DFT results

According to optB88-vdW, the (010) surface of LuO2 (C2/m) (5.3 Å film) (remark: doubtful: it includes the strain energy of another functional's geometry) has a surface energy γ of 1.78 J m-2. At the r²SCAN level, a (010)-oriented surface of Cu2 In1 S2 Se1 (#9) (11.6 Å thick) shows a surface energy γ of 0.57 J m-2. According to HSE06, a (010)-oriented surface of Ag2 S5 Sr2 Zr1 (#12) (7.7 Å thick) has a surface energy γ of 0.53 J m-2. According to MACE-MPA-0 (machine-learned potential), a (101)-oriented surface of Ni3 Ti1 Zn2 (#123) (10.5 Å thick) has a surface energy γ of 1.84 J m-2. At the BLYP level, a (100)-oriented surface of O3 S1 Zn4 (#121) (7.2 Å thick) (remark: doubtful: it includes the strain energy of another functional's geometry) shows a surface energy γ of 1.54 J m-2. At the SevenNet-0 (machine-learned potential) level, a (100)-oriented surface of Cu1 In1 (#87) (14.1 Å thick) shows a surface energy γ of 0.71 J m-2. According to r²SCAN+D3(BJ)-ATM, a (110)-oriented surface of Ag1 Cu4 Zn5 (#123) (8.1 Å thick) has a surface energy γ of 1.52 J m-2. According to HSE06, a (101)-oriented surface of La2 O2 Sb1 (#139) (11.5 Å thick) (remark: doubtful: it includes the strain energy of another functional's geometry) has a surface energy γ of 0.63 J m-2. At the PET-OMAD-S (machine-learned potential) level, a (11-20)-oriented surface of Ge1 In2 S1 Te2 (#156) (4.1 Å thick) shows a surface energy γ of 0.20 J m-2. According to r²SCAN+rVV10, a (110)-oriented surface of Al1 Mn2 Si1 (#123) (8.1 Å thick) has a surface energy γ of 1.29 J m-2. At the r²SCAN level, a (10-10)-oriented surface of Ni2 Si1 (#189) (5.5 Å thick) shows a surface energy γ of 2.29 J m-2. At the HSE06 level, a (10-10)-oriented surface of Co1 In1 Sc3 (#194) (11.8 Å thick) (remark: doubtful: it includes the strain energy of another functional's geometry) shows a surface energy γ of 1.00 J m-2. According to LDA, the (10-10) surface of Cu4Al (P-3m1) (9.1 Å film) (remark: doubtful: it includes the strain energy of another functional's geometry) has a surface energy γ of 1.35 J m-2. At the r²SCAN level, a (101)-oriented surface of Ga3 Nb1 Zr4 (#140) (7.0 Å thick) shows a surface energy γ of 1.91 J m-2. According to PBEsol, the (11-20) surface of Y4PdCu2Zn (R-3m) (4.9 Å film) has a surface energy γ of 1.16 J m-2. At the r²SCAN level, a (10-10)-oriented surface of delta-Pd<sub>2</sub>Al<sub>3</sub> (18.2 Å thick) shows a surface energy γ of 1.93 J m-2. At the HSE06 level, the (010) surface of Cs2Cd2SnTe4 (C2/m) (9.3 Å film) shows a surface energy γ of 0.22 J m-2. According to GAM, a (10-10)-oriented surface of Mo1 Rh2 Ti3 (#164) (11.3 Å thick) (remark: doubtful: it includes the strain energy of another functional's geometry) has a surface energy γ of 2.94 J m-2. According to PBEsol, a (11-20)-oriented surface of Ga2 Pt2 Rh1 (#164) (8.2 Å thick) has a surface energy γ of 1.71 J m-2. According to PBEsol, a (100)-oriented surface of Se4 V1 Zr1 (#4) (11.1 Å thick) (remark: doubtful: the cells may differ in a second way, such as a distortion that only some of them made, so their differences needn't come from the stated change) has a surface energy γ of 0.03 J m-2. At the r²SCAN level, a (100)-oriented surface of ThSi2-type USi<sub>2</sub> (3.8 Å thick) shows a surface energy γ of 1.81 J m-2. At the PET-OMat-S (machine-learned potential) level, a (11-20)-oriented surface of Mo1 N2 Ta1 (#164) (8.6 Å thick) shows a surface energy γ of 2.15 J m-2. According to AM05, the (11-20) surface of ScNbN2 (P63/mmc) (4.6 Å film) (remark: doubtful: it includes the strain energy of another functional's geometry) has a surface energy γ of 3.13 J m-2. At the LDA level, a (10-10)-oriented surface of Al3 Cu1 Hf3 Ir2 (#189) (12.4 Å thick) (remark: doubtful: it includes the strain energy of another functional's geometry) shows a surface energy γ of 2.64 J m-2. At the EAM (force field) level, a (001)-oriented surface of Cu4 Pt3 (#12) (12.2 Å thick) shows a surface energy γ of 2.89 J m-2. According to r²SCAN, the (11-20) surface of Li2ZrF6 (P-31m) (10.0 Å film) has a surface energy γ of 0.75 J m-2. At the LDA level, a (110)-oriented surface of Ca1 Se4 Y2 (#74) (8.7 Å thick) (remark: doubtful: it includes the strain energy of another functional's geometry) shows a surface energy γ of 0.56 J m-2. At the HSE06 level, a (100)-oriented surface of Fr1 Ga1 S2 (#15) (10.3 Å thick) shows a surface energy γ of 0.19 J m-2. At the r²SCAN+SOC level, a (110)-oriented surface of Mo1 Rh4 Zr5 (#123) (4.7 Å thick) shows a surface energy γ of 1.70 J m-2. At the PBEsol level, a (100)-oriented surface of Br1 Cl1 Cu1 O2 Sr2 (#107) (3.9 Å thick) shows a surface energy γ of 0.70 J m-2. At the r²SCAN+SOC level, a (100)-oriented surface of Mo3 Nb2 W2 (#12) (5.0 Å thick) (remark: doubtful: it includes the strain energy of another functional's geometry) shows a surface energy γ of 3.26 J m-2. According to PBEsol, a (10-10)-oriented surface of Ga1 La1 Ni2 (#194) (7.2 Å thick) has a surface energy γ of 1.72 J m-2.